[SG4] Ga₂Mo₃VC₂ (P3m1, No. 156) (remark: doubtful: it includes the strain energy of another functional's geometry): E_f = -0.31 eV per atom
[r2SCAN] ordered LaRuIrAs₁.₅P₀.₅ (C2, No. 5): E_f = -0.92 eV per atom
[vdW-DF3-opt1] Mo₂W₂Ta₃ (P1̄, No. 2) (remark: doubtful: it includes the strain energy of another functional's geometry): E_f = -0.09 eV per atom
[PET-OMAD-S (machine-learned potential)] Pt₃B₂ (R3̄c, No. 167): E_f = -0.23 eV per atom
[SevenNet-l3i5 (machine-learned potential)] BaSr2Lu4O9 (R32): E_f = -3.29 eV per atom
[PBEsol+D3] BiInRb₂Br₆ (R3, No. 146) (remark: doubtful: it includes the strain energy of another functional's geometry): E_f = -1.37 eV per atom
[LDA] Au2LiPO4 (I-4) (remark: doubtful: it includes the strain energy of another functional's geometry): E_f = -1.33 eV per atom
[LDA] AgPd₂IrO₆ (R3, No. 146) (remark: doubtful: it includes the strain energy of another functional's geometry): E_f = -0.71 eV per atom
[r2SCAN+SOC] GaCu₄Te₅ (R3m, No. 160) (remark: doubtful: it includes the strain energy of another functional's geometry): E_f = -0.14 eV per atom
[LDA] Al₅Sc₄Mg (P4/mmm, No. 123) (remark: doubtful: it includes the strain energy of another functional's geometry): E_f = -0.37 eV per atom
[TM] Ga₂Ni₂LaMg (P3̄m1, No. 164) (remark: doubtful: it includes the strain energy of another functional's geometry): E_f = -0.47 eV per atom
[r2SCAN] ZrNbNiSi2 (C2/m): E_f = -0.85 eV per atom
[PBEsol] Y3C2 (P-3m1): E_f = -0.33 eV per atom
[LDA] Co3PdFe (Cmcm) (remark: doubtful: it includes the strain energy of another functional's geometry): E_f = 0.09 eV per atom
[PBEsol] barium ferroniobate (Fm3̄m, No. 225) (remark: not the ground state): E_f = -2.58 eV per atom
[LDA] Ir₄Mg (I4/m, No. 87) (remark: doubtful: it includes the strain energy of another functional's geometry): E_f = -0.11 eV per atom